{"formula": "NiCu2Al", "sg": "I-4m2", "xc": "EAM (force field)", "bulk modulus B0 [GPa]": 75}
{"formula": "BaAlSnH", "sg": "P3m1", "xc": "DFT (PBEsol)", "bulk modulus B0 [GPa]": 43}
{"formula": "MnFe4Al3", "sg": "P4/mmm", "xc": "PET-OMat-S (machine-learned potential)", "bulk modulus B0 [GPa]": 174}
{"formula": "Sc3GaO", "sg": "Pmmm", "xc": "DFT (PBEsol)", "bulk modulus B0 [GPa]": 99}
{"formula": "HfCrAs", "sg": "P-62m", "xc": "MACE-MPA-0 (machine-learned potential)", "remark": "doubtful: it relaxed to a cell whose proportions differ from the given one's by over 8%", "bulk modulus B0 [GPa]": 160}
{"formula": "Sr2LaF8", "sg": "Immm", "xc": "PET-MAD-S 1.6 (machine-learned potential)", "bulk modulus B0 [GPa]": 82}
{"formula": "Ca2Pt2Sn", "sg": "Immm", "xc": "PET-MAD-S 1.6 (machine-learned potential)", "bulk modulus B0 [GPa]": 77}
{"formula": "ZnAlAsS", "sg": "Cm", "xc": "PET-OMat-S (machine-learned potential)", "bulk modulus B0 [GPa]": 64}
{"formula": "MoCo2Cu", "sg": "I4/mmm", "xc": "SevenNet-l3i5 (machine-learned potential)", "bulk modulus B0 [GPa]": 250}
{"formula": "Ba3Sr4", "sg": "I4/mmm", "xc": "PET-MAD-S 1.6 (machine-learned potential)", "bulk modulus B0 [GPa]": 10}
{"formula": "Ba4SbTe2Cl", "sg": "I4/mmm", "xc": "MACE-MPA-0 (machine-learned potential)", "bulk modulus B0 [GPa]": 25}
{"formula": "Zr6ZnBi2", "sg": "P-62m", "xc": "PET-OMAD-S (machine-learned potential)", "bulk modulus B0 [GPa]": 98}
{"formula": "Cd3ZnTe4", "sg": "Pmc21", "xc": "DFT (PBEsol)", "bulk modulus B0 [GPa]": 43}
{"formula": "Ni6AuAg3In2", "sg": "P3m1", "xc": "DFT (PBEsol)", "bulk modulus B0 [GPa]": 134}
{"formula": "Ta4Nb", "sg": "I4/m", "xc": "DFT (PBEsol)", "bulk modulus B0 [GPa]": 203}
{"formula": "MgCd2Y3Au2Ag", "sg": "Amm2", "xc": "DFT (r2SCAN)", "bulk modulus B0 [GPa]": 80}
{"formula": "V4Ru8Ga3Si", "sg": "Pmmm", "xc": "MACE-MPA-0 (machine-learned potential)", "bulk modulus B0 [GPa]": 254}
{"formula": "CaZrIr2Al", "sg": "I-4m2", "xc": "MACE-MPA-0 (machine-learned potential)", "bulk modulus B0 [GPa]": 108}
{"formula": "Zr3Pd2NiAl3", "sg": "P-62m", "xc": "MACE-MPA-0 (machine-learned potential)", "remark": "doubtful: it relaxed to a cell whose proportions differ from the given one's by over 8%", "bulk modulus B0 [GPa]": 125}
{"formula": "Hg3STe2", "sg": "I-4m2", "xc": "PET-OMat-S (machine-learned potential)", "bulk modulus B0 [GPa]": 36}
{"formula": "MgPbSnSe3", "sg": "P3m1", "xc": "PET-OMAD-S (machine-learned potential)", "bulk modulus B0 [GPa]": 53}
{"formula": "Sn3Ge5C2", "sg": "Imm2", "xc": "DFT (PBEsol)", "bulk modulus B0 [GPa]": 76}
{"formula": "RbKCaH4", "sg": "I4mm", "xc": "DFT (PBEsol)", "bulk modulus B0 [GPa]": 20}
{"formula": "NbW4Mo", "sg": "P3m1", "xc": "PET-OMAD-S (machine-learned potential)", "bulk modulus B0 [GPa]": 265}
{"formula": "Sc3Zn4Si2", "sg": "P-62m", "xc": "MACE-MPA-0 (machine-learned potential)", "bulk modulus B0 [GPa]": 88}
{"formula": "In2Ga3As3Sb2", "sg": "Imm2", "xc": "PET-OMat-S+D3(BJ) (machine-learned potential)", "bulk modulus B0 [GPa]": 54}
{"formula": "Ca3SiN3", "sg": "R-3", "xc": "DFT (r2SCAN)", "bulk modulus B0 [GPa]": 92}
{"formula": "CsMnBr3 (caesium manganese bromide)", "sg": "P6_3/mmc", "xc": "HISS", "remark": "not the ground state", "bulk modulus B0 [GPa]": 13}
{"formula": "Sn2SbSe4", "sg": "Fdd2", "xc": "SevenNet-0 (machine-learned potential)", "bulk modulus B0 [GPa]": 29}
{"formula": "Ga5SbAs2Se3", "sg": "Pmm2", "xc": "DFT (PBEsol)", "bulk modulus B0 [GPa]": 44}
{"formula": "LaYGeSe", "sg": "R3m", "xc": "DFT (PBEsol)", "bulk modulus B0 [GPa]": 68}
{"formula": "InGa4AlP4Sb2", "sg": "Cm", "xc": "PET-MAD-S 1.6 (machine-learned potential)", "bulk modulus B0 [GPa]": 64}